Simulation summary

Crystal & Space group & System & Theory & Remark & Result & experiment \\
\hline
a shorted capacitor of polar (Pca21) Hf0.5Zr0.5O2 (001) between Mo(110) electrodes & - & 8 cation planes thick, ordered alloy, bcc Mo strained to fit the film, abrupt single-domain model, polarization counted from cubic fluorite, with Pt in place of the metal of the electrode's first plane at its top interface, at the top electrode & r2SCAN+rVV10 & this method missed its lab check; an electrode reconstructed; includes any change in the interface's bonding & change in the interfacial barrier E$_{C}$ − E$_{F}$ on ferroelectric switching (P away from minus toward the electrode) -1.01 eV; effective screening length λ$_{eff}$ -0.077 Å & - \\
bulk SiGe (F-43m) in which 1.56% of the silicon sites are occupied by zinc (impurity density 3.7×10²⁰ cm⁻³) & - & ordered alloy, periodic array of neutral dopants, at the undoped r2SCAN lattice, no spin-orbit coupling & LAK on r2SCAN geometries & the same calculation in HSE06 missed its lab check & computed band-gap change ΔE$_{g}$ for jellium hole doping of the pure host to the same carrier concentration 0.015 eV; m*$_{opt}$ (undoped host + jellium, same hole concentration) 0.335 mₑ; ħω_p (unscreened, undoped host with jellium background, equal hole density) 1.74 eV & - \\
reaction SiH2Cl2* → SiH2Cl* + Cl* on Si-terminated PtSi(011) (axes b < a < c) precovered with 6.3 Cl per nm² & - & 1.58 nm² cell & r2SCAN+rVV10//rev-vdW-DF2 & not checked against measurements; the surface itself rearranges; the layer rearranges into a higher form than its reference, and a lower one may exist & Δ$_{r}$E for separately adsorbed species 0.76 eV & - \\
Y,H-codoped polar orthorhombic ZrO$_{2}$ (Pca2₁) with Y on 3.12% of cation sites and H on 1.56% of anion sites & - & stress-free, one quasi-random Zr31YO63H cell & DFT-PBEsol & not checked against measurements & computed VBM–CBM gap (counting any defect levels) 3.84 eV & - \\
cubic wolfram (W) & Im$\bar{3}$m, No. 229 & (734) face, unreconstructed, vicinal to (211) & DFT-PBEsol & not checked against measurements & work function Φ 4.44 eV & W (Im-3m): work function 4.63 eV \\
a-In–Ga–Zn–O with cation ratio In:Ga:Zn = 3:2:1 & - & In atom (bonded to 5 O at 2.10 to 2.25 Å), defect-free, quenched sample 7 & r2SCAN with semicore states & such values missed their lab check, which had only other elements; a learned potential made the glass & nuclear quadrupole interaction constant C_Q(¹¹⁵In) 267 MHz & - \\
monoclinic hafnium dioxide & - & lanthanum at the hafnium position next to silicon at the hafnium position, charge 0, spin 1/2, about C1 symmetry, nucleus: O with 1 Si at 1.74 Å, 1 Hf at 2.26 Å and 1 La at 2.60 Å, 2.1 Å from the atom with the most spin & r2SCAN on HSE06 geometries & a lower, rearranged state exists & eQV_zz/h at the ¹⁷O nucleus 6.90 MHz; Voronoi spin population of the atom 0.410 electrons & - \\
free-standing (110)-cut membrane of rutile-structured GeO$_{2}$ (P42/mnm) comprising 6 cationic layers & - & 2×1 cell, bare, doped with 2 Y for Ge and 1 O vacancy per 36 Å² cell, dopants in the second cation layer & PBEsol on r2SCAN+rVV10 geometries & not checked against measurements & solution energy (taking up bixbyite Y2O3 and giving off rutile GeO2) 1.075 eV per Y; change in the vacuum level difference across the slab relative to the undoped slab (surface closer to the dopants minus surface farther away) -0.42 eV & - \\
orthorhombic AlCu$_{3}$ & Pmmn, No. 59 & freestanding [001]-oriented nanowire, 0.49 nm in diameter,, with the a axis shorter than b, 7 atoms per repeat, as Al2Cu5 & DFT-r2SCAN & partly reconstructed from the ideal cut; magnetic here, unlike the bulk, perhaps spuriously; another spin state competes & largest atomic moment, m$_{max}$ 0.05 μ_B; lowest site magnetic moment (largest moment taken as positive) 0.01 μ_B; sum of local magnetic moments per 7-atom cell 0.26 μ_B & - \\
aqueous conversion of [Zr(C4H5NO4)(OH)2(H2O)2] (capped trigonal prismatic, singlet, ligand bound by 1 amine N and 2 carboxyl O) to [Zr(C4H6NO4)(OH)3(H2O)2] (octahedral, singlet, ligand bound by 1 carboxyl O, protonated at amine N) & - & balanced by liquid water; ligand, in any protonation state: L-aspartate & ωB97M-V/SMD//B3LYP-D4 with 12 explicit outer waters and a learned potential's vibrations & not checked against measurements; unsure by about 10 kJ/mol & ΔG⦵ at 25 °C 2.0 kJ/mol & - \\
the aqueous half-reaction [CuF4(H2O)2]⁻ + e⁻ ⇌ [CuF4(H2O)]²⁻ + H2O & - & - & ωB97M-V/SMD//B3LYP-D4 with 12 explicit outer waters & the method's mean absolute error on like measurements is 0.19 V & standard reduction potential E° versus the standard hydrogen electrode 2.52 V & - \\
elemental silicon (Si) & - & sulfur on a lattice site next to antimony on a lattice site, net spin 0 μB at charge +1 and 1 μB at charge 0 & HISS & it has rearranged away from the named sites; depends on the cell's size; such barriers missed their lab check, and real ones can be far lower & Marcus activation energy for electron capture by the defect in charge state +1 0.01 eV & - \\
bimolecular oxidative-addition reaction between RuH$_{2}$(PF$_{3}$)$_{3}$(g) and SiH$_{4}$(g) producing RuH$_{3}$(SiH$_{3}$)(PF$_{3}$)$_{3}$(g) & - & - & ωB97M-V//ωB97X-D3(BJ) & this method missed its lab check on transition metals' reaction enthalpies; an atom bridges the metal and another atom in the product; the path may end in a higher isomer of the product & ΔH$_{r}$(T = 298 K) -110.3 kJ/mol; Δ$_{r}$G(100 °C, 1 bar) -54.1 kJ/mol; Δ$_{r}$G(200 °C, 1 bar) -38.6 kJ/mol; Δ$_{r}$G(300 °C, 1 bar) -23.3 kJ/mol; Δ$_{r}$G(400 °C, 1 bar) -8.0 kJ/mol & - \\
amorphous Ga-Zn oxide (Ga:Zn = 1:5) & - & O atom (of those within 4 Å) whose 1s level changes most at an O vacancy holding one H (charge -1; with two electrons trapped on metals) & r2SCAN ΔSCF & not checked against measurements; a learned potential made the glass; some sites may ionize in a larger cell; some sites aren't minima in HSE06; most sites are probably less stable than at charge +1 & site-to-site variation (1σ) in the O 1s core-level shift across 25 sites 0.48 eV & - \\
rhombohedral molybdenum(IV) sulfide & - & bismuth at the molybdenum position & DFT-HSE06 & a charge may not be stable; this method missed its lab check on levels & ZPL energy for hole capture by the -2 charge state 1.08 eV; reorganisation energy λ for hole capture by a centre of charge -2 0.07 eV; luminescence peak if a centre of charge -2 captures a hole radiatively 1.01 eV; photoluminescence linewidth at 300 K for recombination of a valence-band hole with the defect in charge state -2 0.14 eV & - \\
amorphous Ga-Zn oxide (Ga:Zn = 5:1) & - & Ga atom (bonded to 4 O; 2.93 Å from the defect) at interstitial H (charge -1; as a hydroxyl; nearest metals Ga at 2.4 Å, Ga at 2.5 Å, Ga at 2.9 Å, Ga at 3.0 Å and Ga at 3.2 Å) & HSE06 on r2SCAN geometries & such values missed their lab check; a learned potential made the glass; metals trap two of the electrons; includes a lasting rearrangement of the glass & ⁷¹Ga quadrupolar coupling constant C_Q -23.6 MHz & - \\
NbH$_{2}$F$_{3}$ + BH$_{3}$ → NbH$_{3}$F$_{2}$ + BH$_{2}$F (gas-phase ligand exchange) & - & - & ωB97X-D3(BJ) & - & d(Nb–H) of the new bond in the first product 1.71 Å; Mayer bond index for the Nb-H bond formed in the first product 0.95; Hirshfeld partial charge on the Nb atom of the first product 0.81 e; length of the newly formed B–F bond in the second product 1.32 Å; B–F Mayer bond order in the second product (new bond) 1.21; charge on the boron centre in the second product by Hirshfeld partitioning 0.26 e & - \\
a free-standing (101) film of 5 cation layers cut from tetragonal (P42/nmc) Hf0.5Zr0.5O2 & - & indexed on a 3.6 × 3.6 × 5.2 Å cell, Hf and Zr in alternate planes, with 1 × (3 O replaced by 2 N) on each face per 45 Å² cell & one-shot HSE06 on r2SCAN+rVV10 orbitals and geometries & not checked against measurements; it may have no barrier to the lower form; only metastable; the k-mesh can miss a band edge & electron affinity E$_{ea}$ of the termination with the higher vacuum energy, using the bulk conduction band edge 2.13 eV; electron affinity from the bulk CBM at the surface with the lower vacuum level 1.77 eV & - \\
gallium mononitride (GaN) & - & boron at the gallium position next to lithium at the gallium position, net spin 1 μB at charge -1 and 0 μB at charge -2 & HISS & this method missed its lab check & (-/2-) charge transition level above the VBM 1.84 eV; (-/2-) charge transition level below the CBM 2.22 eV & - \\
a-In–Ga–Zn–O with cation ratio In:Ga:Zn = 1:3:2 & - & O atom (neighbours Ga at 1.88 Å (which has 5 O), Zn at 1.99 Å (4 O), Ga at 2.09 Å (4 O), In at 2.24 Å (6 O); 3.84 Å from the defect) at interstitial H (charge -1; as H on metal; nearest metals Ga at 1.8 Å, In at 1.9 Å, Ga at 3.1 Å, Ga at 3.3 Å and Ga at 3.3 Å) & LAK on r2SCAN geometries & such values missed their lab check; a learned potential made the glass; usually not the lowest form at this charge; includes a lasting rearrangement of the glass & NQCC C_Q for ¹⁷O 2.74 MHz; EFG asymmetry parameter η 0.56 & - \\
cubic equiatomic cobalt-iron (CoFe) & Pm$\bar{3}$m, No. 221 & in tension along [111], other stresses relaxed & DFT-PBEsol & past the first instability in PBEsol & lateral strain ε$_{lat}$ parallel to [1$\bar{1}$0] at 20% axial extension -4.2 %; lateral strain ε$_{lat}$ parallel to [1$\bar{1}$0] at 22.5% axial extension -4.6 %; lateral strain ε$_{lat}$ parallel to [1$\bar{1}$0] at 25% axial extension -5.1 %; lateral strain ε$_{lat}$ parallel to [1$\bar{1}$0] at 27.5% axial extension -5.6 %; lateral strain ε$_{lat}$ parallel to [1$\bar{1}$0] at 30% axial extension -6.1 %; lateral strain ε$_{lat}$ parallel to [1$\bar{1}$0] at 32.5% axial extension -6.6 % & - \\
cubic aluminium arsenide (AlAs) & F$\bar{4}$3m, No. 216 & Al recoil, bonded to 4 As, 144-atom cell at 0 K, kicked along [-1 0.15 0.55], 46° from pointing at a bonded neighbour, on a line that passes 1.1 Å from the As atom 4.6 Å ahead, one trajectory after a recoil of 29.7 eV & PBEsol on r2SCAN geometries & not checked against measurements & stored defect energy after relaxation 9.91 eV & - \\
cubic gallium(III) antimonide (GaSb) & F$\bar{4}$3m, No. 216 & Sb recoil, bonded to 4 Ga, 144-atom cell at 0 K, kicked along [0.17 -1 0.01], 48° from pointing at a bonded neighbour, on a line that passes 1.8 Å from the Ga atom 4.8 Å ahead & r2SCAN molecular dynamics & not checked against measurements & displacement threshold energy E$_{d}$ for creating a stable defect of any kind 15.0 eV & - \\
first transition state in the aqueous oxidation of the Si-C bond of Si(OH)F2-CH3 (a cluster model of a low-k organosilicate) by HO2⁻ & - & 3 further explicit waters, etchant at 1 mol/L, multistep oxidation; at this point: Si-O forms & ωB97M-V/SMD//B3LYP-D4 & - & Wiberg bond order (WBO) of the silicon–carbon bond to the leaving group 0.81; intrinsic atomic orbital (IAO) charge on the Si center 1.93 e; IAO charge on the leaving C -0.95 e; Wiberg index of the developing Si···O bond 0.08 & - \\